| Compound | Space group | Functional | Remark | Mixing energy relative to Fe5Pt4Ni and Fe5Ag4Ni in the Pmmm structure [meV atom⁻¹] |
|---|---|---|---|---|
| Fe5Ag3PtNi | Pmm2 | PET-OMat-S (machine-learned potential) | doubtful: the cell and its end members may not have kept one structure | -2.737 |